Computed values

SiNF (space group Pca2₁) / diffusion Monte Carlo on cohesion (with LDA's fixed nodes) / DMC cohesive energy 5.69 eV per atom
scandium sesquitelluride (space group R-3c) / diffusion Monte Carlo on cohesion (with LDA's fixed nodes) / DMC cohesive energy 4.31 eV per atom; vs experiment: Sc2Te3 (phase not stated): cohesive energy = 4.38 eV per atom (heats of formation)
C₂SO₄F₄ (space group P2₁/c) / diffusion Monte Carlo on cohesion (with LDA's fixed nodes) / DMC cohesive energy 4.35 eV per atom
CaMgSe₂ (space group R-3m) / diffusion Monte Carlo on cohesion (with LDA's fixed nodes) / DMC cohesive energy 4.05 eV per atom
α-beryllium dichloride (space group Ibam) / diffusion Monte Carlo on cohesion (with LDA's fixed nodes) / DMC cohesive energy 3.71 eV per atom; vs experiment: BeCl2 (phase not stated): cohesive energy = 1058.1 kJ/mol, or 3.6555 eV per atom (298 K, enthalpy of atomisation at 298.15 K)
SrLaAlTiO₆ (space group R3) / diffusion Monte Carlo on cohesion (with LDA's fixed nodes) / DMC cohesive energy 6.41 eV per atom
BaSiN₂ (space group Cmce) / diffusion Monte Carlo on cohesion (with LDA's fixed nodes) / DMC cohesive energy 5.40 eV per atom
LiB₂C₅N (space group Imm2) / diffusion Monte Carlo on cohesion (with LDA's fixed nodes) / DMC cohesive energy 6.68 eV per atom
Na2O (space group Fm-3m) / diffusion Monte Carlo on cohesion (with LDA's fixed nodes) / DMC cohesive energy 3.05 eV per atom; vs experiment: cohesive energy = 881 kJ/mol (atomization energy of the solid, per formula unit)
MgAl₂SiN₄ (space group Pmn2₁) / diffusion Monte Carlo on cohesion (with LDA's fixed nodes) / DMC cohesive energy 5.61 eV per atom
zinc-blende GeSi (space group F-43m) / diffusion Monte Carlo on cohesion (with LDA's fixed nodes) / DMC cohesive energy 4.14 eV per atom
Mg2Be2ON2 (space group R-3m) / diffusion Monte Carlo on cohesion (with LDA's fixed nodes) / DMC cohesive energy 4.89 eV per atom